Calculated properties

r²SCAN+rVV10 shifted to the HSE06 gap run on Na₂AgCeCl₈ (space group P1̄) finished: index of refraction at 589 nm for light polarized 32° from the c-axis = 1.66, RI at 589 nm (vibration direction 28° from b) = 2.06, 589 nm refractive index along an indicatrix axis inclined at 36° to a = 2.15
r²SCAN shifted to the HSE06 gap run on Ba₇In₂Se₆F₈ (space group C2/m) finished: index of refraction at 589 nm for light polarized 10° from the c-axis = 2.25, 589 nm refractive index along an indicatrix axis inclined at 27° to a = 2.25, n (E ∥ b, λ = 589 nm) = 2.35
r²SCAN shifted to the HSE06 gap run on Cs₃K(NO₃)₂ (space group P3̄m1) finished: n(E ⊥ c) at 589 nm = 1.68, refractive index at 589 nm for light polarized along c = 1.59
r²SCAN+rVV10 shifted to the HSE06 gap run on GaZrBr₇ (space group Pc) finished: index of refraction at 589 nm for light polarized 25° from the c-axis = 1.93, 589 nm refractive index along an indicatrix axis inclined at 25° to a = 1.97, n (E ∥ b, λ = 589 nm) = 2.00
r²SCAN+rVV10 shifted to the HSE06 gap run on C14H14O4 (space group P-1) finished: index of refraction at 589 nm for light polarized 31° from the c-axis = 1.60, RI at 589 nm (vibration direction 57° from b) = 1.89, RI at 589 nm (vibration direction 34° from b) = 2.07
r²SCAN+rVV10 shifted to the HSE06 gap run on K₂Ca₂US₆ (space group C2/m) finished: 589 nm index of refraction with vibration direction nearly normal to (001) = 2.20, 589 nm refractive index along an indicatrix axis inclined at 5° to a = 2.34, n (E ∥ b, λ = 589 nm) = 2.37
r²SCAN+U shifted to the HSE06 gap run on VOF (space group P21) finished: 589 nm refractive index along an indicatrix axis inclined at 38° to a = 2.23, n (E ∥ b, λ = 589 nm) = 2.30, index of refraction at 589 nm for light polarized 38° from the c-axis = 2.34
r²SCAN+rVV10 shifted to the HSE06 gap run on PbIn₂Cl₄ (space group Pbam) finished: refractive index n_a at 589 nm = 2.27, n (E ∥ b, λ = 589 nm) = 2.22, refractive index at 589 nm for light polarized along c = 2.30
r²SCAN shifted to the HSE06 gap + SOC run on Ag2BiAlSe4 (space group Pmn21) finished: refractive index n_a at 589 nm = 3.41, n (E ∥ b, λ = 589 nm) = 3.10, refractive index at 589 nm for light polarized along c = 3.53
r²SCAN+U shifted to the HSE06 gap run on TbMnO₃ (space group Pnma) finished: refractive index n_a at 589 nm = 2.40, n (E ∥ b, λ = 589 nm) = 2.29, refractive index at 589 nm for light polarized along c = 2.50
r²SCAN+U shifted to the HSE06 gap run on Zn₂Ta₂VO₈ (space group C2/c) finished: index of refraction at 589 nm for light polarized 33° from the c-axis = 2.28, n (E ∥ b, λ = 589 nm) = 2.31, 589 nm refractive index along an indicatrix axis inclined at 34° to a = 2.33
r²SCAN shifted to the HSE06 gap run on UNpO₅ (space group C2/c) finished: RI (589 nm, ⊥ bc plane) = 2.12, refractive index at 589 nm for light polarized along c = 2.14, n (E ∥ b, λ = 589 nm) = 2.25